Q: What does SCAN give for Cl6 Cu1 K3 Na1 [R-3m, rhombohedral]?
A: The total magnetic moment per atom is 0.09 μ_B/atom.

Task: estimate the DFT (PBE) result for ordered InAs<sub>0.5</sub>P<sub>0.5</sub> [P-4m2, tetragonal] (+2% uniaxial strain along [001]).
Answer: mean atomic volume 28.2 Å³/atom

Task: estimate the mBJ result for ordered Hf<sub>0.25</sub>Zr<sub>0.25</sub>Ti<sub>0.5</sub>O<sub>2</sub> [C222, orthorhombic] (+3% uniaxial strain along [010], other dimensions held) (remark: doubtful).
Answer: harmonic average of the effective mass of holes over crystal directions 4.029 m0

Q: What does DFT-LDA give for ordered SnS<sub>1.5</sub>Se<sub>0.5</sub> [Pm, monoclinic] (+3% biaxial strain in the (100) plane) (remark: doubtful)?
A: The electron band mass is 0.30 m0.

Q: What does DFT (PBE) give for a 2D form of Nb3 S4 Se2?
A: The D(E) averaged from about 0.2 eV below to about 0.2 eV above E<sub>F</sub> is 0.790 states/eV per atom.

Q: What does r2SCAN meta-GGA give for ordered Rb<sub>0.5</sub>K<sub>0.5</sub>NbO<sub>3</sub> [P4/mmm, tetragonal] (-1.6% uniaxial strain along [001])?
A: The mean atomic volume is 12.8 Å³/atom.

Task: estimate the PBE+D3(BJ) result for Cd2 Cl1 P1 [R3m, rhombohedral].
Answer: modulus of rigidity (Hill average) 7.89 GPa, E<sub>VRH</sub> 21.94 GPa, C11 65.10 GPa, C12 47.44 GPa, C13 15.97 GPa and C33 38.63 GPa

Task: estimate the PET-OMAD-S (machine-learned potential) result for Al1 As1 In5 P5 [P3m1, trigonal] (+1.6% uniaxial strain along [1-100]).
Answer: mean atomic volume 25.1 Å³/atom